First-principles data

HCOO on CH2CHCH2-precovered Mo(110) (2.7 CH2CHCH2/nm²) (cell cross-section 1.12 nm^2) was studied in rev-vdW-DF2, where its shortest O–Mo bond length between adsorbate and surface equals 2.13 Å, its shortest C–Mo bond length between adsorbate and surface equals 2.29 Å, its oxygen–carbon bond length in the adsorbate equals 1.38 Å and its carbon–hydrogen bond length in the adsorbate equals 1.10 Å.